First-principles data

* LaB₆ (Pm3̄m, No. 221): r2SCAN+rVV10 (remark: doubtful) density of states within about 0.4 eV of the Fermi level 0.127 states/eV per atom
* W2MoSi6 (C2/m), neutral Si vacancy (next to 3 Mo, 5 Si and 2 W), 27-atom cell: r2SCAN density of states within about 0.4 eV of the Fermi level 0.337 states/eV per atom